First-principles data

crystal, system, theory, remark, "kinetic isotope effect on the reverse rate, hydrogen over deuterium (at 125 °C)", "kinetic isotope effect on the reverse rate, hydrogen over deuterium (at 400 °C)"
a regular Si-Ge bond near the interface of SiO2 on Ge(001), "0.2 Å into the amorphous SiO2 from interface 2, total charge 0, reaction: Si-Ge + HF → Si-F + H-Ge", r²SCAN + harmonic transition-state theory, one path at one site in one model; an end point may not be fully relaxed; only H's modes are counted; no tunnelling; not checked against measurements, 2.0, 1.7
"Si dangling-bond defect (nearest neighbors: two O, one Si) near the Si0.75Ge0.25(110)/SiO2 interface with the Si0.75Ge0.25 epitaxially strained to Si", "1.4 Å into the amorphous SiO2 from interface 1, total charge 0, reaction: Si• + NH3 → Si-NH2 + H", r²SCAN + harmonic transition-state theory, "one path at one site in one model; the bonds that change differ from those named; the released atom ends up bonded, not free; only one step of a longer route, starting from an intermediate; only H's modes are counted; no tunnelling; not checked against measurements", 1.8, 1.6